α-cristobalite SiO2(101) surface with 4.9 single silanol groups/nm², reaction Zn-O-H* + Ti(OMe)4 → Zn-O-Ti(OMe)3* + MeOH (next cycle's ligand exchange; following O-H* + ZnMe2 → O-ZnMe* + CH4 and then O-ZnMe* + H2O → O-Zn(OH)* + CH4; the grafted Zn is bonded to one O and one OH of the surface), 1.63 nm² supercell; r2SCAN+rVV10; position of the slab's highest filled level on the vacuum scale following the reaction and release of any volatile product -6.59 eV; energy of the slab's lowest unoccupied state relative to the vacuum level after reaction and removal of any gas-phase product -2.16 eV; change in slab dipole per cell along the outward normal from before to after the step, once any volatile product has left 0.81 e Å